We ran RPBE on r2SCAN geometries on substitutional Ir on the Zr site in amorphous Ru₅₀Zr₅₀ (arithmetic mean over sites) (remark: the same calculation in r2SCAN missed its lab check; a learned potential made the glass; only 1 site gave a value; sites were chosen for an easy hop of the host's atom) and found that its Q − Q_self for the vacancy hop, with Zr as the self-diffusing atom (barrier difference less binding) is 0.08 eV. We ran RPBE on r2SCAN geometries on substitutional W on the Zr site in amorphous Ru₅₀Zr₅₀ (arithmetic mean over sites) (remark: the same calculation in r2SCAN missed its lab check; a learned potential made the glass; only 1 site gave a value; sites were chosen for an easy hop of the host's atom) and found that its Q − Q_self for the vacancy hop, with Zr as the self-diffusing atom (barrier difference less binding) is 0.48 eV. When substitutional Ru on the Zr site in amorphous Zr₄₁Si₁₁N₄₈ (arithmetic mean over sites) is calculated with PBEsol on r2SCAN geometries (remark: not checked against measurements; a learned potential made the glass; some hops don't start from their lowest state; some hops end in hardly any well; some hops differ from the host atom's; sites were chosen for an easy hop of the host's atom), the Q − Q_self for the vacancy hop, with Zr as the self-diffusing atom (barrier difference less binding) is -0.84 eV. We ran r²SCAN on substitutional Ag on the Zr site in amorphous Cu₅₀Zr₅₀ (arithmetic mean over sites) (remark: this method missed its lab check; a learned potential made the glass; only 1 site gave a value; sites were chosen for an easy hop of the host's atom) and found that its Q − Q_self for the vacancy hop, with Zr as the self-diffusing atom (barrier difference less binding) is 0.39 eV.